DFT results

At the DFT (r2SCAN) level, a self-trapped electron in Li3BO3 (space group P21/c) shows a trapping energy of 1.02 eV, a level below conduction band of 3.55 eV, a distortion energy of 2.53 eV and a hopping barrier of 0.89 eV.

According to DFT (r2SCAN), a self-trapped hole in hexagonal WSi2 (space group P6222) (remark: no self-trapped carrier was found) has a trapping energy of 0.00 eV.

At the r2SCAN+rVV10 level, a self-trapped hole in Ca5Bi3F (space group I4/mcm) (remark: no self-trapped carrier was found) shows a trapping energy of 0.00 eV.

According to DFT (r2SCAN), an excess electron self-trapped as a small polaron in Zr₃SiO₈ (space group I4̄2m) has a trapping energy of 0.57 eV, a level below conduction band of 1.38 eV, a distortion energy of 0.81 eV and a hopping barrier of 0.23 eV.

According to DFT (r2SCAN), an excess electron self-trapped as a small polaron in Cu₂CdSiSe₃S (space group Cm) (remark: no self-trapped carrier was found) has a trapping energy of 0.00 eV.

At the r2SCAN+rVV10 level, an excess electron self-trapped as a small polaron in Ba₂GeP₂ (space group P2₁/c) (remark: no self-trapped carrier was found) shows a trapping energy of 0.00 eV.

At the DFT (r2SCAN) level, an excess electron self-trapped as a small polaron in LuTaO₄ (space group I4₁/a) shows a trapping energy of 0.82 eV, a level below conduction band of 1.93 eV, a distortion energy of 1.11 eV and a hopping barrier of 0.31 eV.

At the DFT (r2SCAN) level, a self-trapped electron in Cu2AlBS4 (space group I-4) (remark: no self-trapped carrier was found) shows a trapping energy of 0.00 eV.

According to r2SCAN+rVV10, an excess electron self-trapped as a small polaron in Ba₆Te₃SeS₂ (space group C2/m) (remark: no self-trapped carrier was found) has a trapping energy of 0.00 eV.

At the r2SCAN+rVV10 level, an excess electron self-trapped as a small polaron in ordered Sb₂Se₀.₇₅S₂.₂₅ (space group P1̄) (remark: no self-trapped carrier was found) shows a trapping energy of 0.00 eV.

At the DFT (r2SCAN) level, an excess electron self-trapped as a small polaron in ZnInGaO₄ (space group Cmcm) (remark: no self-trapped carrier was found) shows a trapping energy of 0.00 eV.

At the DFT (r2SCAN) level, an excess electron self-trapped as a small polaron in Ti₃O₃N₂ (space group Cmcm) (remark: no self-trapped carrier was found) shows a trapping energy of 0.00 eV.

According to DFT (r2SCAN), a self-localized hole in scheelite-type KTcO₄ has a trapping energy of 0.72 eV, a level above valence band of 2.02 eV and a distortion energy of 1.30 eV.

At the r2SCAN+rVV10 level, a self-localized hole in TiF₄ (space group Pnma) shows a trapping energy of 1.95 eV, a level above valence band of 4.68 eV, a distortion energy of 2.73 eV and a hopping barrier of 1.03 eV.

According to DFT (r2SCAN), a self-localized hole in tetragonal YNbO₄ has a trapping energy of 0.40 eV, a level above valence band of 1.43 eV, a distortion energy of 1.03 eV and a hopping barrier of 0.11 eV.

At the DFT (r2SCAN) level, an excess electron self-trapped as a small polaron in Ba₂ScO₃F (space group I4mm) (remark: no self-trapped carrier was found) shows a trapping energy of 0.00 eV.